Calculated properties

Formula, Case, Method, E_B of the lowest-lying direct exciton [eV], Energy of the first bright exciton [eV], Refractive index n at 589 nm with electron-hole interaction, measured
ilmenite-type magnesium titanium trioxide, -4.5% uniaxial strain along [0001], HSE06+BSE, 0.921, 4.466, 2.246, "unstrained MgTiO3 (geikielite (hexagonal), R-3): refractive index = 2.19 (mean index)"